| formula | space group | functional | result |
|---|---|---|---|
| CsInSe2 | C2/c | r2SCAN | V/N 38.5 Å³ per atom |
| BaNiS3 | P63/mmc | WC | density of electronic states g(E) within roughly 0.2 eV on either side of the Fermi level 0.340 states/eV per atom |